We ran rev-vdW-DF2 on BrClO2Tl2 (space group #25) and found that its theoretical smallest direct gap is 0.667 eV.

When the Ni-Cu-Zn compound NiCu6Zn (space group #123) is calculated with HSE06, the density of states within about 0.2 eV of the Fermi level is 0.257 states/eV per atom.

We ran MACE-MPA-0 (machine-learned potential) on copper zinc gallium selenide (CuZnGaSe3) (space group #8) and found that its formation energy is -0.5 eV per atom.

We ran rev-vdW-DF2 on HfRe2S3Se2Te (space group Cm) and found that its hole mass (harmonic mean over directions) is 1.569 m_e.

When the Au-Ag-Bi compound Au5Ag4Bi (space group #156) is calculated with r²SCAN, the lattice constant a is 4.548 Å, the lattice constant c is 11.76 Å, the density is 12.81 g/cm³ and the mean distance to the nearest neighbour is 2.760 Å.

We ran PET-OMat-S (machine-learned potential) on Ge3Hf2Ru2Si (space group #38) and found that its lowest optical phonon at the zone centre (negative if imaginary) is 58.93 cm⁻¹.

When In2Si2O7 (space group P21/m) (+0.75% uniaxial strain along [100]) is calculated with r²SCAN (remark: doubtful), the hole mass (harmonic mean over directions) is 3.732 m_e.

We ran HSE06 on hafnium titanium nitride (HfTiN) (space group #129) and found that its lowest optical phonon at the zone centre (negative if imaginary) is 133.3 cm⁻¹.